Calculated properties

We ran r2SCAN on LiSr2Ge6 (Cm) and found that its net spin moment is 0.00 μ_B/atom.
We ran r2SCAN+rVV10 on SrAl2As2 (R-3m) and found that its net spin moment is 0.00 μ_B/atom.
When K4Ge3Te6 (No. 5) is calculated with r2SCAN, the net spin moment is 0.00 μ_B/atom.
When Zr2HS3Br3 (No. 1) is calculated with r2SCAN+rVV10, the net spin moment is 0.00 μ_B/atom.
When Eu3MgSi2O8 (No. 147) is calculated with r2SCAN (remark: the magnetic order is undecided), the net spin moment is 1.50 μ_B/atom.
We ran r2SCAN on BaTe2O5 (No. 14) and found that its net spin moment is 0.00 μ_B/atom.
When CuNi3O4 (No. 65) is calculated with r2SCAN (remark: the magnetic order is undecided), the net spin moment is 0.00 μ_B/atom.
We ran r2SCAN+rVV10 on BaMgF4 (No. 36) and found that its net spin moment is 0.00 μ_B/atom.